- tetragonal Nb₂Rh₂GaBi (space group I-42d): r2SCAN+rVV10 ΔH_f -0.42 eV/atom
- orthorhombic Mn₂CoNi (space group Cmmm): PBEsol ΔH_f 0.02 eV/atom
- rhombohedral MgAlAsSe (space group R3m): PET-OMat-S (machine-learned potential) ΔH_f -0.82 eV/atom
- tetragonal Ir₂PtNi (space group P4/mmm): optB88-vdW (remark: doubtful: it includes the strain energy of another functional's geometry) ΔH_f 0.08 eV/atom
- trigonal InAl₄BAs₆ (space group P3m1): HSE06 (remark: doubtful: it includes the strain energy of another functional's geometry) ΔH_f -0.35 eV/atom
- trigonal Hf₃S₂Te₄ (space group P3m1): r2SCAN+rVV10 ΔH_f -1.26 eV/atom
- Bi3InS6 (space group R3m): rev-vdW-DF2 ΔH_f -0.51 eV/atom
- tetragonal KLaI₄ (space group P4/mmm): PBEsol ΔH_f -1.65 eV/atom
- monoclinic Cd₂HfZrN₄ (space group P2/m): r2SCAN ΔH_f -0.93 eV/atom
- tetragonal KBiRu₂O₆ (space group P4/mmm): SevenNet-l3i5 (machine-learned potential) ΔH_f -1.03 eV/atom
- cubic TiTaRe₄ (space group F-43m): WC (remark: doubtful: it includes the strain energy of another functional's geometry) ΔH_f -0.11 eV/atom
- Mg4NiRhPt2Sb4 (space group I222): PBEsol ΔH_f -0.47 eV/atom
- triclinic C₆H₁₂As₂O₈ (space group P-1): MS1 (remark: doubtful: it includes the strain energy of another functional's geometry) ΔH_f -0.59 eV/atom
- triclinic C₂₈H₁₄Cl₂N₄ (space group P-1): r2SCAN+D3(BJ) ΔH_f 0.02 eV/atom
- monoclinic Pt₃Pb₃STe₅ (space group Cm): PBEsol ΔH_f -0.20 eV/atom
- cubic FeIrNiGa (space group F-43m): r2SCAN ΔH_f -0.29 eV/atom